Computed values

When hexagonal Bi₂PN (P6̄2m) is calculated with r2SCAN+rVV10, the magnetization M is 0.0 Bohr magnetons per atom.
When monoclinic ScSb₃Te₆ (Pm) is calculated with r2SCAN+rVV10, the magnetization M is 0.0 Bohr magnetons per atom.
When tetragonal Ba₃Rh₈O₁₆ (P4̄m2) is calculated with r2SCAN, the magnetization M is 0.0 Bohr magnetons per atom.
When tetragonal Tl₂MgSnTe₄ (P4/nbm) is calculated with r2SCAN+rVV10, the magnetization M is 0.0 Bohr magnetons per atom.
When orthorhombic Ca₂Cu₅N₃ (Amm2) is calculated with r2SCAN (remark: the magnetic order is undecided), the magnetization M is 0.0 Bohr magnetons per atom.
When orthorhombic InSnSiN₃ (Pmn2₁) is calculated with r2SCAN+rVV10, the magnetization M is 0.0 Bohr magnetons per atom.
We ran r2SCAN on tetragonal Sc₃Nb₂Fe₈Zn₂ (I4̄) and found that its magnetization M is 0.9 Bohr magnetons per atom.
When triclinic TlGeSe₃ (P1) is calculated with r2SCAN, the magnetization M is 0.0 Bohr magnetons per atom.